Simulation summary

## interstitial H in the coincidence interface between Ta-terminated WC-type TaN(0001) and Si-terminated CoSi₂(111), 1 solute per 0.86 nm², 7:12 surface unit cell match, twist angle 10.9°, TaN strain -2.2% and -2.2%
DFT (PBEsol) results
remark: not checked against measurements; an idealized interface, with no sites tried inside the TaN
segregation energy from an interstitial site in bulk CoSi2 (negative if bound) (most stable site): -1.14 eV

## interstitial N at the coincidence interface of Si-terminated CoSi2(111) with bcc Ta(110), Γ = 1/1.22 atoms/nm², 5:8 interface supercell, twisted by 24.7°, Ta lattice strained 0.5% and -1.5%
DFT (PBEsol) results
remark: not checked against measurements; an idealized interface, with no sites tried inside the Ta
segregation energy from an interstitial site in bulk CoSi2 (negative if bound) (most stable site): -3.78 eV